Simulation summary

Crystal & Space group & Functional & Remark & Result \\
\hline
CoGaSn$_{2}$Sb$_{3}$ & P1 & r2SCAN+rVV10 & - & volume per atom 26.6 Å³ per atom \\
Ni$_{2}$Fe$_{10}$O$_{15}$(SeO$_{3}$)$_{2}$ & R-3c & r2SCAN+U+rVV10 & - & maximum magnetic moment on an individual atom 3.90 μ_B; magnetisation μ$_{0M}$ 0.00 T; energy advantage of parallel spin alignment over the best alternative arrangement -220 meV per magnetic atom \\
Ga2RuO7 & P-1 & r2SCAN+rVV10 & - & total magnetic moment per atom 0.00 μB/atom \\
NiPdSi & P4/nmm & r²SCAN & - & B$_{0}$ 200 GPa \\
ScZrO$_{2}$N & Ibca & r2SCAN+rVV10 & - & B$_{0}$ 199 GPa \\
Ag$_{2}$MgGeS$_{4}$ & Pc & r²SCAN & - & B$_{0}$ 59 GPa \\
Y$_{2}$FeS$_{4}$ & Cm & r2SCAN+rVV10 & - & volume per atom 21.1 Å³ per atom \\
MnZrSe$_{3}$ & R-3 & r2SCAN+rVV10 & - & volume per atom 23.4 Å³ per atom \\
Cr2VO6 & P42/mnm & r2SCAN+U & - & volumetric mass density 4.81 g cm⁻³; Fermi-level density of states 0.16 per eV per atom \\
Tb$_{4}$FeNi$_{3}$C$_{3}$ & Ama2 & r²SCAN & 4f moments left out & maximum magnetic moment on an individual atom 1.66 μ_B; magnetisation μ$_{0M}$ 0.00 T; magnitude of the spin polarisation P at the Fermi energy 0.00 %; energy advantage of parallel spin alignment over the best alternative arrangement -15 meV per magnetic atom \\
NbWCo$_{2}$ & P-3 & r²SCAN & - & volumetric mass density 11.63 g cm⁻³; ΔE vs. competing phases 47 meV atom⁻¹; cohesive energy per atom 5.98 eV per atom; Fermi-level density of states 0.51 per eV per atom \\
Ni3GaP3 & Pmn21 & r2SCAN+rVV10 & - & volume per atom 13.0 Å³ per atom \\